First-principles data

According to LDA, TiOCl (Pmmn, orthorhombic) (remark: doubtful: it includes the strain energy of another functional's geometry) has an E_f of -2.7 eV/atom. In experiments on it, the formation enthalpy is -761.5 kJ/mol (FeOCl type, 298 K).
At the PET-OMAD-S (machine-learned potential) level, SnCSi10 (C222) shows an E_f of 0.1 eV/atom.